{"compound": "the gas-phase abstraction CuI + SiCl3 → Cu + SiCl3I", "method": "PBE0-D3(BJ)//ωB97X-D3(BJ)", "remark": "the same calculation in ωB97M-V missed its lab check on activation energies; the saddle lies below the separated products", "enthalpy of the doublet transition state relative to the separated reactants at 298 K [kJ mol⁻¹]": -41.5}
{"compound": "the gas-phase protolysis Si(CH3)2(OH)2 + H2O → Si(CH3)(OH)3 + CH4", "method": "CCSD(T)//ωB97X-D3(BJ)", "remark": "the same calculation in ωB97M-V missed its lab check on activation energies", "ΔH‡ (298 K, singlet path, vs. separated reactants) [kJ mol⁻¹]": 171.9}
{"compound": "gas-phase reaction Sn(CH3)3I + HI → Sn(CH3)2I2 + CH4", "method": "r2SCAN-D4//ωB97X-D3(BJ)", "remark": "the same calculation in ωB97M-V missed its lab check on activation energies", "ΔH‡ (298 K, singlet path, vs. separated reactants) [kJ mol⁻¹]": 61.3}
{"compound": "gas-phase reaction SnCl2F2 + HF → SnClF3 + HCl", "method": "PBE0-D3(BJ)//ωB97X-D3(BJ)", "remark": "the same calculation in ωB97M-V missed its lab check on activation energies", "ΔH‡ (298 K, singlet path, vs. separated reactants) [kJ mol⁻¹]": 46.1}
{"compound": "gas-phase reaction TaF5 + CH3CH2OH → Ta(CH3CH2O)F4 + HF", "method": "ωB97M-V//ωB97X-D3(BJ)", "remark": "this method missed its lab check on activation energies; the saddle lies below the separated products", "ΔH‡ (298 K, singlet path, vs. separated reactants) [kJ mol⁻¹]": -16.7}
{"compound": "gas-phase reaction Hf(NH2)Cl3 + NH3 → Hf(NH2)2Cl2 + HCl", "method": "PBE0-D3(BJ)//ωB97X-D3(BJ)", "remark": "the same calculation in ωB97M-V missed its lab check on activation energies; the saddle lies below the separated products", "ΔH‡ (298 K, singlet path, vs. separated reactants) [kJ mol⁻¹]": 79.1}
{"compound": "gas-phase silylation WH2Cp2 + SiHCl3 → WH(SiCl3)Cp2 + H2", "method": "PBE0-D3(BJ)//ωB97X-D3(BJ)", "remark": "not checked against measurements", "ΔH‡ (298 K, singlet path, vs. separated reactants) [kJ mol⁻¹]": 144.3}
{"compound": "gas-phase reaction SiH2I2 + PH3 → PH2SiHI2 + H2", "method": "CCSD(T)//ωB97X-D3(BJ)", "remark": "the same calculation in ωB97M-V missed its lab check on activation energies; its basis overbinds saddles with such heavy atoms, so the barrier is probably too low", "ΔH‡ (298 K, singlet path, vs. separated reactants) [kJ mol⁻¹]": 229.1}
{"compound": "the gas-phase oxidative addition MoHCp(CO)2 + SiH2Cl2 → MoH(SiH2Cl)CpCl(CO)2", "method": "r2SCAN-D4//ωB97X-D3(BJ)", "remark": "the same calculation in ωB97M-V missed its lab check on activation energies", "ΔH‡ (298 K, singlet path, vs. separated reactants) [kJ mol⁻¹]": -53.3}
{"compound": "Al(CH3CH(CH3)O)(CH3)2(g) + HBr(g) → Al(CH3CH(CH3)O)(CH3)Br(g) + CH4(g)", "method": "CCSD(T)//ωB97X-D3(BJ)", "remark": "the same calculation in ωB97M-V missed its lab check on activation energies; its basis overbinds saddles with such heavy atoms, so the barrier is probably too low", "ΔH‡ (298 K, singlet path, vs. separated reactants) [kJ mol⁻¹]": 10.1}
{"compound": "gas-phase reaction InCl3 + PH3 → In(PH2)Cl2 + HCl", "method": "CCSD(T)//ωB97X-D3(BJ)", "remark": "the same calculation in ωB97M-V missed its lab check on activation energies; its basis overbinds saddles with such heavy atoms, so the barrier is probably too low", "ΔH‡ (298 K, singlet path, vs. separated reactants) [kJ mol⁻¹]": 57.3}
{"compound": "the gas-phase protolysis MoCl3F + HF → MoCl2F2 + HCl", "method": "r2SCAN-D4//ωB97X-D3(BJ)", "remark": "the same calculation in ωB97M-V missed its lab check on activation energies", "activation enthalpy ΔH‡ at 298 K for the triplet pathway from isolated reactants [kJ mol⁻¹]": 30.2}
{"compound": "gas-phase reaction SiH2Cl2 + PH3 → PH2SiH2Cl + HCl", "method": "ωB97M-V//ωB97X-D3(BJ)", "remark": "this method missed its lab check on activation energies", "ΔH‡ (298 K, singlet path, vs. separated reactants) [kJ mol⁻¹]": 156.6}
{"compound": "gas-phase protolysis Ru(acac)2(CO)2 + HI → Ru(acac)I(CO)2 + Hacac", "system": "Hacac: acetylacetone (enol), acac: acetylacetonate", "method": "PBE0-D3(BJ)//ωB97X-D3(BJ) (ωB97X-V for some structures)", "remark": "the same calculation in ωB97M-V missed its lab check on activation energies", "ΔH‡ (298 K, singlet path, vs. separated reactants) [kJ mol⁻¹]": 43.7}
{"compound": "gas-phase reaction RuOF4 + HBr → RuOBrF3 + HF", "method": "CCSD(T)//ωB97X-D3(BJ)", "remark": "the same calculation in ωB97M-V missed its lab check on activation energies; part of the path wasn't followed, so the barrier may be higher; its basis overbinds saddles with such heavy atoms, so the barrier is probably too low", "ΔH‡ (298 K, singlet path, vs. separated reactants) [kJ mol⁻¹]": 30.8}
{"compound": "gas-phase reaction MoH2Cp2 + Si(NH2)(OSiH3)3 → MoH(NH2)Cp2 + SiH(OSiH3)3", "system": "second reactant: a molecular model of an amino group on oxide; surface modeled: silicon oxynitride", "method": "ωB97M-V//ωB97X-D3(BJ)", "remark": "not checked against measurements; part of the path wasn't followed, so the barrier may be higher", "ΔH‡ (298 K, singlet path, vs. separated reactants) [kJ mol⁻¹]": 182.2}
{"compound": "vapor-phase protolysis InCp + PH3 → In(PH2) + C5H6", "method": "r2SCAN-D4//ωB97X-D3(BJ)", "remark": "the same calculation in ωB97M-V missed its lab check on activation energies; the saddle lies below the separated products", "ΔH‡ (298 K, singlet path, vs. separated reactants) [kJ mol⁻¹]": 106.8}
{"compound": "gas-phase reaction TaBr5 + CH3CH2OH → Ta(CH3CH2O)Br4 + HBr", "method": "r2SCAN-D4//ωB97X-D3(BJ)", "remark": "the same calculation in ωB97M-V missed its lab check on activation energies", "ΔH‡ (298 K, singlet path, vs. separated reactants) [kJ mol⁻¹]": -21.7}
{"compound": "gas-phase oxidative addition Rh(EtCp)(CO) + H2O → RhH(EtCp)(OH)(CO)", "method": "PBE0-D3(BJ)//ωB97X-D3(BJ)", "remark": "the same calculation in ωB97M-V missed its lab check on activation energies", "ΔH‡ (298 K, singlet path, vs. separated reactants) [kJ mol⁻¹]": 11.3}
{"compound": "the gas-phase silylation Cu(iPr-amd) + Si2Cl6 → Cu(SiCl3) + SiCl3N(C(CH3)(NCH(CH3)2))(CH(CH3)2)", "system": "iPr-amd: N,N'-diisopropylacetamidinate", "method": "ωB97M-V//ωB97X-D3(BJ)", "remark": "not checked against measurements; the saddle lies below the separated products", "ΔH‡ (298 K, singlet path, vs. separated reactants) [kJ mol⁻¹]": -134.4}
{"compound": "Al(CH3CH(CH3)O)(CH3)2(g) + CH3OH(g) → Al(CH3CH(CH3)O)(CH3O)(CH3)(g) + CH4(g)", "method": "PBE0-D3(BJ)//ωB97X-D3(BJ)", "remark": "the same calculation in ωB97M-V missed its lab check on activation energies", "ΔH‡ (298 K, singlet path, vs. separated reactants) [kJ mol⁻¹]": -22.9}
{"compound": "vapor-phase ligand metathesis of Mo(CH2CHCH2)4 with Al(CH3)3 giving Mo(CH2CHCH2)3(CH3) and Al(CH2CHCH2)(CH3)2", "method": "PBE0-D3(BJ)//ωB97X-D3(BJ)", "remark": "not checked against measurements; part of the path wasn't followed, so the barrier may be higher", "ΔH‡ (298 K, singlet path, vs. separated reactants) [kJ mol⁻¹]": 69.8}